r²SCAN ΔSCF gives a Ti atom (bonded to 5 N at 1.98 to 2.17 Å and 1 F at 2.03 Å; bonded to the added F; in the electrode's outer plane) at interstitial F (1.7 Å into the amorphous HfO2 from the electrode's outer plane) in a stack of amorphous HfO₂ sandwiched between TiN(001) electrodes (remark: atoms' shifts narrowly missed their lab check; one small model of the interface; the stack has a lower, rebuilt form; includes a wider rearrangement of the stack; atoms move off their sites) a Ti 2p core-level shift (CLS) referenced to the same atom in the defect-free cell of -0.07 eV.

PBEsol ΔSCF on r²SCAN geometries gives a complex of interstitial O and a Ti dopant on a Zr site (Oᵢ–Ti_{Zr}) in monoclinic zirconia [P2₁/c] (charge -2, atom: Ti with 7 O at 1.86 to 2.62 Å, part of the defect) (remark: such values missed their lab check, which had only other elements) a Ti 2p XPS chemical shift vs. Ti on the Zr site (q = 0) of -0.53 eV.

r²SCAN ΔSCF gives a complex of a Ti dopant on an Al site and a Sc dopant on an Al site (Ti_{Al}–Sc_{Al}) in wurtzite aluminum nitride [P6₃mc] (charge +1, atom: Ti with 4 N at 1.90 to 1.94 Å, part of the defect) (remark: such values missed their lab check, which had only other elements) a Ti 2p XPS chemical shift vs. Ti on the Al site (q = +1) of -0.09 eV, an initial-state Ti 2p binding-energy shift with respect to the Ti_Al defect with charge +1 of -0.09 eV and a final-state component of the Ti 2p CLS (vs. Ti_Al with q = +1) of 0.00 eV.

r²SCAN ΔSCF predicts that a Ti atom (bonded to 1 C at 2.23 Å, 1 N at 2.23 Å, 3 Al at 2.68 to 2.94 Å and 1 Hf at 3.20 Å; bonded to the added N; in the electrode's outer plane) at N on O's site (1.7 Å into the monoclinic HfO2(001) from the electrode's outer plane) in a stack of (001)-oriented monoclinic HfO₂ between (001)-oriented Ti₃AlC electrodes (remark: atoms' shifts narrowly missed their lab check; one small model of the interface; atoms move off their sites; the stack's own moments are left out) has a Ti 2p core-level shift (CLS) referenced to the same atom in the defect-free cell of -0.10 eV.

r²SCAN ΔSCF gives a Ti atom (bonded to 5 N at 1.92 to 2.14 Å; 2.2 Å from the defect's centre; 0.3 Å into the electrode from the electrode's outer plane) at an O vacancy (1.9 Å into the amorphous ZrO2 from the electrode's outer plane) in a stack of TiN(001)/amorphous ZrO₂/TiN(001) with an excess of 5.2 O atoms nm⁻² (remark: atoms' shifts narrowly missed their lab check; one small model of the interface; a lower structure may be missing) a Ti 2p core-level shift (CLS) referenced to the same atom in the defect-free cell of -0.68 eV.